Calculated properties

1. orthorhombic HgNTa3 (#63): r2SCAN meta-GGA average volume per atom 15.6 Å³ per atom
2. rhombohedral Ir2LiSc4 (#166): HISS (remark: doubtful: it relaxed to a cell whose proportions differ from the given one's by over 8%) average volume per atom 19.2 Å³ per atom
3. trigonal Hg2MgS3 (#164): GGA-PBEsol average volume per atom 19.6 Å³ per atom
4. monoclinic C18H8N4Te2 (#12), under 1 GPa: r²SCAN+D3(BJ) average volume per atom 10.3 Å³ per atom
5. monoclinic ScTa5 (#12): HISS average volume per atom 19.1 Å³ per atom
6. Ti2Nb5 (C2/m): r2SCAN meta-GGA average volume per atom 17.7 Å³ per atom
7. orthorhombic NbZr (#25): BEEF-vdW average volume per atom 20.5 Å³ per atom
8. K2In2S3Te (C2): HSE06 hybrid DFT average volume per atom 32.5 Å³ per atom
9. TiZrTaSe6 (P3m1): r²SCAN+rVV10 average volume per atom 23.2 Å³ per atom
10. orthorhombic CoV5 (#65): GGA-PBEsol average volume per atom 12.3 Å³ per atom
11. cubic SiSnV6 (#200): MS-PBEl average volume per atom 14.0 Å³ per atom
12. cubic CdNi7 (#225): GGA-PBEsol average volume per atom 11.4 Å³ per atom